Simulation summary

Compound, Symmetry, System, Theory, Result
AuPb2I7(101) surface, P-1, -, r2SCAN+rVV10, surface energy γ 0.23 J/m2
PbNi7Ta16O48, P-1, (011) surface, r2SCAN+U, surface energy γ 1.57 J/m2
SrNi2Ge2, I4/mmm, -, DFT (r2SCAN), elastic shear modulus 40 GPa; elastic modulus 100 GPa
CaGeN, P-3m1, -, DFT (r2SCAN), ρ_calc 3.84 g cm⁻³; energy above the convex hull of competing phases 51 meV/atom; cohesion energy 4.34 eV per atom; DOS at the Fermi level 0.01 per eV per atom
Ga6Zr5Sc5(211) surface, Amm2, -, DFT (r2SCAN), surface energy γ 1.57 J/m2
Nb13Ti3, Pm-3m, -, DFT (r2SCAN), ρ_calc 7.83 g cm⁻³; energy above the convex hull of competing phases 32 meV/atom; cohesion energy 6.07 eV per atom; DOS at the Fermi level 1.53 per eV per atom
PdZr16As15, Im-3m, -, DFT (r2SCAN), formation energy from the elements -1.23 eV per atom
Cu6TiMoSe8, P-42m, -, r2SCANh, computed band gap Eg 0.28 eV
Sc6BiSe5, C2/m, -, DFT (r2SCAN), incompressibility 82 GPa
VMg2O3, P-3m1, -, hybrid DFT (HSE06), formation energy from the elements -2.70 eV per atom
InTeSe, P2_1/c, -, r2SCAN+rVV10, magnetic moment per atom 0.00 μB/atom
alpha-manganese dioxide, -, -, r2SCAN+U+rVV10, elastic shear modulus 44 GPa; elastic modulus 120 GPa